DFT results

Formula & Space group & Case & Method & Remark & ΔE$_{sub}$ [eV] \\
\hline
orthorhombic Hf$_{5}$IrGa$_{2}$ & Fmmm & zirconium incorporated on the hafnium sublattice (ZrHf) (6-fold site), 1/20 substitution & r²SCAN+SOC & doubtful: it includes the strain energy of another functional's geometry & -0.09 \\